Computed values

amorphous InGaZnO4 of low density (5.53 g/cm³), H atom (neighbours Zn at 1.61 Å (which has 3 O), In at 2.13 Å (4 O); nearest O at 2.50 and 2.81 Å) at an O vacancy with one H 2.6 Å away (charge 0; as H on metal; the missing O was bonded to 1 Ga and 3 Zn; the metals nearest to the vacant site are Ga at 2.0 Å, Zn at 2.3 Å, Zn at 2.6 Å, Zn at 2.8 Å and Zn at 3.3 Å)
functional: HSE06 on r2SCAN geometries
remark: a learned potential made the glass; the structure isn't a minimum in HSE06; it may ionize in a larger cell; this form is never the stable one in HSE06
net s spin on the atom (in its PAW sphere): 0.005 electrons

amorphous In-Ga-Zn oxide (In:Ga:Zn = 1:3:6), Ga atom (bonded to 4 O; 3.57 Å from the defect) at an O vacancy holding one H (charge +1; as H on metal; the missing O was bonded to 1 Ga and 3 Zn; nearest metals Zn at 1.8 Å, Zn at 1.8 Å, Zn at 2.7 Å, Zn at 2.9 Å and Ga at 2.9 Å)
functional: r²SCAN
remark: not checked against measurements; a learned potential made the glass; includes a lasting rearrangement of the glass; without the cell's charged background, about 0.2 eV higher per unit of positive charge; with the core hole its sign may differ
initial-state Ga 1s binding-energy shift (relative to its element's mean in the defect-free film): 0.18 eV
initial-state Ga 1s binding-energy shift (relative to the same atom without the defect): -0.01 eV

dimerized Ge(100)-(2×1) slab with one Ge–SH and one Ge–H bond per dimer (all Ge–SH on the same side of the row), band of the S-H stretch of weakly hydrogen-bonded SH bonded to Ge (one mode per cell) at the reacting site after the step S-H* + MoO2Cl2 → S-MoO2Cl* + HCl, 1.3 nm² cell
functional: r2SCAN+rVV10
remark: the product may have lower forms; rough for a hydrogen-bonded group
anharmonic wavenumber (Morse estimate): 2487 cm-1

an N vacancy with added H near the interface of Si2N2O on Si(001), 0.2 Å into the Si from interface 1
functional: HSE06
remark: one site in one model; one charge is only metastable; the defect moves or rebonds away from this site; includes a wider rearrangement of the stack; this method missed its lab check
transition level above valence band of Si (+1/0): -0.53 eV

C2H2 adsorbed on Si-terminated ZrSi2(021) (axes c < a < b)
functional: optB88-vdW//rev-vdW-DF2
remark: the same calculation in rev-vdW-DF2 missed its lab check
adsorption energy (negative if bound): -2.46 eV
formation energy (against CH4(g) and H2(g)): 1.97 eV

amorphous 3:2:1 indium-gallium-zinc oxide, O atom (of a hydroxyl; neighbours In at 2.12 Å (which has 6 O), In at 2.26 Å (6 O); H at 0.976 Å; 0.98 Å from the defect) at interstitial H (charge +1; as a hydroxyl; nearest metals Ga at 2.5 Å, In at 2.6 Å, In at 2.7 Å, In at 2.8 Å and In at 2.8 Å), 1 eV broadening, energy scale calibrated to ZnO's measured peak
functional: r2SCAN with half a core hole
remark: not checked against measurements; a learned potential made the glass
peak cross-section of the O K-edge absorption (1st of 3 peaks): 0.94 Mb
peak cross-section of the O K-edge absorption (2nd of 3 peaks): 1.23 Mb
peak cross-section of the O K-edge absorption (3rd of 3 peaks): 0.49 Mb

Mn-doped 4H-SiC (P6₃mc, 3.0×10²¹ cm⁻³, 6.25% of C sites substituted), periodic array of neutral dopants, site beside 4 Si (hexagonal), at the undoped r2SCAN lattice, site symmetry m, no spin-orbit coupling
functional: LAK on r2SCAN geometries
remark: not checked against measurements; another form is close in energy, and other methods may prefer it
shift on doping of the lowest level into which the valence band edge splits (majority spin): -0.270 eV
spectral weight of the lowest level into which the valence band edge splits (majority spin): 29 %
shift on doping of the second-lowest level into which the valence band edge splits (majority spin): -0.184 eV
spectral weight of the second-lowest level into which the valence band edge splits (majority spin): 37 %
shift on doping of the third-lowest level into which the valence band edge splits (majority spin): 0.552 eV
spectral weight of the third-lowest level into which the valence band edge splits (majority spin): 9 %

reaction MoCp(CO)2(NO)* → Mo(cyclo[CCHCHCHCH])(CO)2(NO)* + H* on Mo(110) precovered with 9.1 CO per nm², 1.75 nm² cell
functional: harmonic transition-state theory on r2SCAN+rVV10//rev-vdW-DF2
remark: the same calculation in rev-vdW-DF2 missed its lab check on clean surfaces' barriers; an adsorbed state may be short-lived; the barrier may be too high, as the path starts above the reactants' lowest state; the layer rearranges into a higher form than its reference, and a lower one may exist; may be too fast, as any rise to the separated fragments isn't counted
log10 of the forward rate constant in s⁻¹ (200 °C): -14.8
log10 of the forward rate constant in s⁻¹ (300 °C): -10.0
log10 of the forward rate constant in s⁻¹ (400 °C): -6.7

SiO₂ on InGaZnO₄ (both amorphous), O atom (bonded to 1 H at 0.97 Å, 1 Zn at 2.11 Å and 2 In at 2.20 to 2.42 Å; bonded to the added H; 2.0 Å into the amorphous InGaZnO4 from the interface) at an O vacancy with added H and F (charge +2; 2.9 Å into the amorphous InGaZnO4 from the interface) in a stack
functional: r2SCAN ΔSCF on HSE06 geometries
remark: atoms' shifts narrowly missed their lab check; one small model of the interface; includes a wider rearrangement of the stack
core-level O 1s binding-energy shift (relative to the mean line inside the amorphous InGaZnO4 without the defect): 1.60 eV

aqueous cleavage of the Ge-H bond of GeH2(GeH3)-H (a cluster model of germanium) by F⁻ with NH4⁺, 3 further explicit waters, etchant at 1 mol/L, its parts already together, direct path with no adduct
functional: ωB97M-V/SMD//B3LYP-D4
remark: this method missed its lab check; ωB97M-V's barriers for Ge and SiGe are far above those from measured etch rates
Gibbs energy barrier at 25 °C (largest rise from the reactants or any minimum reached first): 146.5 kJ/mol
log10 of the Eyring rate per bond in s⁻¹ (25 °C, 1 mol/L of preassociated etchant): -12.9

gaseous S(OMe)2, name: dimethoxosulfur
functional: G0W0@ωB97X-D3(BJ)//ωB97X-D3(BJ)
remark: not checked against measurements
binding energy of occupied level 11 (counted from the highest, with levels of like energy grouped): 20.5 eV
binding energy of occupied level 12 (counted from the highest, with levels of like energy grouped): 23.0 eV
binding energy of occupied level 13 (counted from the highest, with levels of like energy grouped): 24.0 eV
binding energy of occupied level 14 (counted from the highest, with levels of like energy grouped): 31.7 eV
binding energy of occupied level 15 (counted from the highest, with levels of like energy grouped): 32.9 eV

bare zinc-blende ZnS(110), C atom (bonded to 2 C and N) of intact adsorbed aniline, coverage 0.82 per nm²
functional: HSE06 ΔSCF on r2SCAN+rVV10 geometries
remark: not checked against measurements
core-level C 1s binding-energy shift (relative to C bonded to N and 2 C in gaseous aniline): 0.01 eV

the aqueous cleavage of the Si-N bond of Si(NH2)2-NH in the ring Si(NH2)2NH(SiH2NH) (a cluster model of silicon nitride) by water (helped by H3PO4), 3 further explicit waters, etchant at 1 mol/L, associative path
functional: LC-ωPBE-D3(BJ)/SMD//B3LYP-D4
remark: this method missed its lab check; in ωB97M-V/SMD it lies below a neighboring minimum, so is no barrier from that side
Gibbs energy of the second transition state relative to the separated reactants (H transfer, 25 °C): -15.2 kJ/mol
Gibbs energy of the fourth transition state relative to the separated reactants (H transfer, 25 °C): -70.2 kJ/mol
Gibbs energy of the fifth transition state relative to the separated reactants (H transfer, 25 °C): -90.2 kJ/mol

elementary step MoOBr₃* + * → MoBr₃* + O* on Mo₅Si₃(110) with Si termination
functional: optB88-vdW//rev-vdW-DF2
remark: this method puts whole depositions too far uphill
reaction energy (each species adsorbed separately): -1.25 eV

P-4m2 phase of InAlP₂ in which beryllium substitutes for 12.5% of the aluminum atoms (1.4×10²¹ dopants per cm³), ordered alloy, periodic array of neutral dopants, at the undoped r2SCAN lattice, no spin-orbit coupling
functional: TASK on r2SCAN geometries
remark: the same calculation in HSE06 missed its lab check
optical effective mass of the holes: 0.670 m_e
unscreened plasma energy: 1.67 eV

Ge–S oxidation by H₂O₂(aq) in GeS₂ modeled as the GeH₂(OH)-SGeH₃ cluster, 3 further explicit waters, etchant at 1 mol/L, multistep oxidation
functional: ωB97M-V/C-PCM//B3LYP-D4
remark: this method missed its lab check; the change with temperature is unreliable; B3LYP-D4 and ωB97M-V disagree, so the saddle may be misplaced; probably too high, as this functional overestimates saddles with a long O-O bond
log10 of the Eyring rate per bond in s⁻¹ (80 °C, 1 mol/L of etchant): -11.5